We ran BLYP on a Sn atom occupying a Ga lattice site (SnGa) in a sheet of GaSF (1 of 12 replaced) (remark: doubtful) and found that its VBM depth below vacuum is 6.1 eV.
When BeCu₂I₄ (I4̄2m, no. 121) is calculated with HISS+SOC, the computed min. direct gap is 3.912 eV.
We ran r2SCAN meta-GGA on a (010) slab of Sr₃PdCu (P2₁/m, no. 11) (film thickness 8.3 Å) and found that its avg. NN distance r_NN is 2.827 Å, its geometric slab thickness excluding atomic radii is 6.591 Å and its minimum interatomic distance is 2.531 Å.
When a neutral Si-on-In antisite in Rh2InSi (P4/mmm) (32-atom cell) is calculated with r2SCAN meta-GGA, the average outward movement of the atoms coordinating the defect site is -0.047 Å and the maximum displacement of a host atom from its unrelaxed position is 0.056 Å.
When HfMn₄As₂ (P4₂/mnm, no. 136) is calculated with mBEEF, the density of states within about 0.4 eV of the Fermi energy is 0.666 states/eV per atom, the electron spin polarization in an energy window around E_F is -16.35 % and the highest spin magnetic moment among all atomic sites is 1.630 μB.
When a Ta atom occupying a Mn lattice site (TaMn) (next to 7 Al and 5 Mn) in rhombohedral Mn₅Al₈ (1 of 10 replaced) is calculated with DFT (PBEsol) (remark: doubtful), the density of states within about 0.4 eV of the Fermi energy is 0.665 states/eV per atom, the electron spin polarization in an energy window around E_F is -6.75 %, the net μ_spin per cell is 1.739 μB and the highest spin magnetic moment among all atomic sites is 1.364 μB.
We ran HSE06 hybrid DFT on a (110) slab of Mg₃Y₄Ru₂ (P2/m, no. 10) (film thickness 3.4 Å) (remark: doubtful: it includes the strain energy of another functional's geometry) and found that its specific surface energy is 1.0 J m⁻².
When the (110) surface of B2 TiRu (Pm-3m) (6.5 Å film) is calculated with DFT-LDA (remark: doubtful: it includes the strain energy of another functional's geometry), the specific surface energy is 3.1 J m⁻².
When a (112̄0) slab of lead telluride (PbTe) (P6₃/mmc, no. 194) (film thickness 13.5 Å) is calculated with SCAN+rVV10 (remark: doubtful: it includes the strain energy of another functional's geometry), the specific surface energy is 0.4 J m⁻².
We ran BLYP on neutral B in an interstitial position (Bᵢ) in Ba₂Pd₆GeAs (R3̄m, no. 166) (periodic cell with 30 atoms) and found that its density of states within about 0.4 eV of the Fermi energy is 0.363 states/eV per atom.
When a neutral vacancy on the Te sublattice (VTe) (site 3 of 6) in Hg₃Zn₅Te₈ (Cm, no. 8) (periodic cell with 32 atoms) is calculated with HISS, the computed widest gap in the density of states around E_F is 1.647 eV and the computed energy gap between occupied and unoccupied states is 1.647 eV.
We ran HSE06 hybrid DFT on the (010) surface of Ba5SnS6 (C2/m) (19.9 Å film) and found that its avg. NN distance r_NN is 3.004 Å, its geometric slab thickness excluding atomic radii is 17.73 Å and its minimum interatomic distance is 2.664 Å.
When neutral Ag on the Cu site (AgCu) in Ag₅Cu₂ (C2/m, no. 12) (periodic cell with 35 atoms) is calculated with HSE12s, the density of states within about 0.4 eV of the Fermi energy is 0.237 states/eV per atom.
We ran HSE06 hybrid DFT on a Zn atom occupying an Ag lattice site (ZnAg) (site 2 of 2) in silver thioarsenate (Ag₃AsS₄) (Pmn2₁, no. 31) (1 of 12 replaced) and found that its computed energy gap between occupied and unoccupied states is 0.000 eV.
When AuCuS₄ (P2/c, no. 13) is calculated with TASK, the electron band mass is 0.31 m₀.
When Y₃Fe₄Ga₄ (I4̄3m, no. 217) is calculated with r2SCAN meta-GGA (remark: doubtful: it includes the strain energy of another functional's geometry), the formation energy per atom is -0.3 eV atom⁻¹.
When a sheet of InSiTe₃ (C2/m, no. 12) (2 monolayers) is calculated with HSE06+D3, the avg. NN distance r_NN is 2.561 Å, the vertical distance between the top and bottom atoms is 11.16 Å and the average layer spacing d_avg is 7.388 Å.
We ran SOGGA11 on a Cu atom occupying an Al lattice site (CuAl) (next to 6 Al and 6 Co) in Co₂Al₅ (P6₃/mmc, no. 194) (1 of 20 replaced) and found that its density of states within about 0.4 eV of the Fermi energy is 0.426 states/eV per atom.
We ran sX-LDA on a Pt atom occupying an Ir lattice site (PtIr) (9-fold site) in Ir₅Sn₇ (I4mm, no. 107) (1 of 15 replaced) and found that its density of states within about 0.4 eV of the Fermi energy is 0.305 states/eV per atom.
When a (010) slab of Sc₃InGaN₅ (Imm2, no. 44) (film thickness 6.8 Å) is calculated with r2SCAN+rVV10, the EA is 2.9 eV.
When Y₂Au₂Zn₃ (C2/m, no. 12) is calculated with PET-MAD-S 1.6 (machine-learned potential), the formation energy per atom is -0.6 eV atom⁻¹.
When neutral Rh on the Ga site (RhGa) in Sc₃Rh₂PdGa₃ (P31m, no. 157) (periodic cell with 27 atoms) is calculated with MGGAC, the density of states within about 0.4 eV of the Fermi energy is 0.589 states/eV per atom.
We ran r2SCAN+D3(BJ) on Sb₄As₂Te₃Se (Cm, no. 8) and found that its crystallographic density D_x is 6.199 g/cm3, its avg. NN distance r_NN is 2.689 Å, its length of lattice vector a is 11.66 Å, its lattice parameter b is 4.136 Å, its lattice constant c is 13.39 Å and its conventional unit-cell parameter β is 114.3 °.
We ran DFT (PBEsol) on LaIr₂GeSi (I4mm, no. 107) and found that its elastic tensor component C33 is 216.8 GPa, its elastic tensor component C44 is 104.6 GPa, its ν (Hill average) is 0.238, its longitudinal sound velocity v_l (polycrystalline) is 4.959 km/s, its polycrystalline shear wave velocity is 2.909 km/s and its θ_D from elastic constants is 368.1 K.
We ran HSE06 hybrid DFT on a neutral Ga-on-Se antisite (site 4 of 7) in a sheet of In6Ga2TeSe7 (32-atom cell) (remark: doubtful) and found that its electron work function is 5.0 eV.
When calcium orthogermanate (Ca₂GeO₄) (Fddd, no. 70) is calculated with r2SCAN meta-GGA, the formation energy per atom is -2.8 eV atom⁻¹.
We ran r2SCAN meta-GGA on a neutral vacancy on the O sublattice (VO) (site 1 of 2) in Ca₃TaO₆ (R3̄, no. 148) (periodic cell with 40 atoms) and found that its density of states within about 0.4 eV of the Fermi energy is 0.750 states/eV per atom.
When Nb₂PtAl₃ (R3̄m, no. 166) is calculated with MACE-MPA-0 (machine-learned potential), the isotropic shear modulus μ (Hill approximation) is 86.07 GPa, the Young's modulus E in the Hill approximation is 217.3 GPa, the elastic tensor component C11 is 269.1 GPa, the elastic tensor component C12 is 101.4 GPa, the elastic tensor component C13 is 88.85 GPa and the elastic tensor component C33 is 277.1 GPa.
We ran HSE06 hybrid DFT on KAg2SbSe4 (I-42m) and found that its length of lattice vector a is 7.117 Å, its lattice constant c is 9.398 Å, its crystallographic density D_x is 4.831 g/cm3, its avg. NN distance r_NN is 2.652 Å and its minimum interatomic distance is 2.490 Å.
When neutral Cu in an interstitial position (Cuᵢ) in strontium hexafluorogermanate (SrGeF₆) (R3̄, no. 148) (32-atom supercell, elemental reference states) is calculated with SevenNet-0 (machine-learned potential), the E_form is 2.6 eV.
When a (112̄0) slab of CsScS₂ (P6₃/mmc, no. 194) (film thickness 3.8 Å) is calculated with DFT (PBEsol), the VBM depth below vacuum is 5.0 eV.
When AuSnAs (C2, no. 5) is calculated with optB88-vdW (remark: without LO-TO splitting), the highest phonon wavenumber at q = 0 (without LO–TO splitting) is 220 1/cm.